Crystal	System	Functional	Remark	Activation energy E_a (reference: reactants adsorbed separately) [eV]
elementary step RhCl(CO)2* + Al* ⟶ Rh(CO)2* + AlCl* on Al-precovered Rh(211) at 5.6 Al per nm²	lateral cell area: 1.07 nm²	optB88-vdW//rev-vdW-DF2	the same calculation in rev-vdW-DF2 missed its lab check on clean surfaces' barriers; a ligand is bound by another atom than usual; an adsorbed state may be short-lived; it may split as it lands	0.19
reaction Ir(CH2CHCHCH2)(Cp)* + O* → Ir(CH2CHCCH2)(Cp)* + OH* on Ir(211) precovered with 7.7 O per nm²	lateral cell area: 1.82 nm²	r2SCAN+rVV10//rev-vdW-DF2	the same calculation in rev-vdW-DF2 missed its lab check on clean surfaces' barriers	1.23